Calculated properties

| formula | symmetry | theory | volume per atom [Å3/atom] |
|---|---|---|---|
| SnSiGe2 | Cm, no. 8 | MACE-MPA-0 (machine-learned potential) | 25.3 |
| CSi3 | R3m, no. 160 | Tersoff (force field) | 14.4 |